Computed values

## FeAl6 (Cmcm), (001) slab, outermost layer 2 Al, subsurface Al and, on the other side, outermost layer Al, subsurface FeAl2
r2SCAN results
averaged surface energy E_surf: 1.35 J/m^2
half the trace of the mean surface stress tensor (tensile positive): 2.7 N/m

## Sr2Ag2SbP (P-6m2), (10-10) slab, outermost layer Ag (out of AgSb), subsurface P (out of AgP) and 2 Sr and, on the other side, outermost layer Ag (out of AgP), subsurface Sb (out of AgSb) and 2 Sr
r2SCAN+rVV10 results
averaged surface energy E_surf: 0.90 J/m^2
half the trace of the mean surface stress tensor (tensile positive): 0.3 N/m

## Ca5Se4S (Immm), (001) slab, outermost layer half a plane of CaSe, subsurface CaS and, on the other side, outermost layer half a plane of CaSe, subsurface CaSe, CaSe and CaSe
r2SCAN+rVV10 results
averaged surface energy E_surf: 0.86 J/m^2
half the trace of the mean surface stress tensor (tensile positive): 0.5 N/m

## Heusler Ru2MnGa, (100) slab, outermost layer 2 Ru, subsurface MnGa and, on the other side, outermost layer MnGa, subsurface 2 Ru
r2SCAN results
averaged surface energy E_surf: 2.61 J/m^2
half the trace of the mean surface stress tensor (tensile positive): 0.9 N/m

## Cu2CdSnTe3Se (Cm), (001) slab, outermost layer half a plane of Cu, subsurface TeSe and, on the other side, outermost layer half a plane of Cu, subsurface 2 Te
r2SCAN+rVV10 results
averaged surface energy E_surf: 0.40 J/m^2
half the trace of the mean surface stress tensor (tensile positive): 0.1 N/m

## MnCu4Sn (F-43m), (100) surface, ending in 2 Cu over Sn and, on the other side, ending in Mn over 2 Cu
r2SCAN results
averaged surface energy E_surf: 1.48 J/m^2
half the trace of the mean surface stress tensor (tensile positive): 0.7 N/m

## CaCu5Al7 (Imm2), (110) surface, ending in CaCu2Al2 over Al and, on the other side, ending in Al over Al and Cu3Al
r2SCAN results
averaged surface energy E_surf: 1.38 J/m^2
half the trace of the mean surface stress tensor (tensile positive): 0.9 N/m

## HoCuPb (P6_3mc), (10-12) slab, outermost layer Cu, subsurface Pb and, on the other side, outermost layer Pb, subsurface Ho2Cu
r2SCAN results
averaged surface energy E_surf: 1.14 J/m^2
half the trace of the mean surface stress tensor (tensile positive): 1.1 N/m

## 14H-silicon carbide, (10-11) slab, outermost layer Si, subsurface C (out of SiC), SiC (out of Si3C3), Si (out of SiC), C, Si, C, half a plane of Si2C2 and Si3C3 and, on the other side, outermost layer half a plane of Si2C2, subsurface C (out of SiC), Si, Si2C2 (out of Si3C3), C, SiC, Si (out of SiC) and Si3C3
r2SCAN results
averaged surface energy E_surf: 3.83 J/m^2
half the trace of the mean surface stress tensor (tensile positive): -1.0 N/m
experiment: SiC (phase not stated): mean surface energy 2.8 J/m² (ceramic)

## Y3Mg3AgAu2 (P-62m), (10-10) slab, outermost layer YMgAg, subsurface Mg and, on the other side, outermost layer Mg, subsurface Au
r2SCAN results
averaged surface energy E_surf: 1.16 J/m^2
half the trace of the mean surface stress tensor (tensile positive): 0.6 N/m

## Sr2Rh3IrSb4 (P-4m2), (001) slab, outermost layer Sr, subsurface Rh and, on the other side, outermost layer Sb, subsurface RhIr
r2SCAN results
averaged surface energy E_surf: 1.07 J/m^2
half the trace of the mean surface stress tensor (tensile positive): 0.3 N/m

## wurtzite-derived beta-copper gallium oxide, (011) slab, outermost layer Cu, subsurface O and, on the other side, outermost layer O, subsurface Ga and O
r2SCAN results
averaged surface energy E_surf: 1.01 J/m^2
half the trace of the mean surface stress tensor (tensile positive): -1.7 N/m

## Sc2Pt2In (P4/mbm), (110) surface, ending in 2 In over Sc and, on the other side, ending in Sc over Pt
r2SCAN results
averaged surface energy E_surf: 1.50 J/m^2
half the trace of the mean surface stress tensor (tensile positive): 1.0 N/m

## ZrVAl (Imma), (011) slab, outermost layer Zr, subsurface Al and, on the other side, outermost layer V2Al, subsurface Zr
r2SCAN results
averaged surface energy E_surf: 1.94 J/m^2
half the trace of the mean surface stress tensor (tensile positive): 1.0 N/m

## CuGaSiSe4 (I-4), (110) slab, outermost layer SiSe2, subsurface CuGaSe2 and, on the other side, outermost layer CuGaSe2, subsurface SiSe2
r2SCAN results
averaged surface energy E_surf: 0.47 J/m^2
E − E_VBM of occupied surface states: 0.10 eV
offset of the empty surface band minimum below the bulk CBM: 0.67 eV
half the trace of the mean surface stress tensor (tensile positive): 0.5 N/m

## SrAg2InGe (Imm2), (001) slab, outermost layer half a plane of Ag, subsurface Sr and, on the other side, outermost layer half a plane of Ag, subsurface In
r2SCAN results
averaged surface energy E_surf: 0.87 J/m^2
half the trace of the mean surface stress tensor (tensile positive): 0.4 N/m